Calculated properties

crystal & space group & functional & remark & energy of mixing ΔE_mix (reference states: HfTiNi4 and HfTiW4, both in space group F-43m) [meV/atom] \\
\hline
W2Ni2TiHf & Imm2 & DFT-HSE06 & doubtful: the cell and its end members may not have kept one structure & 202.3 \\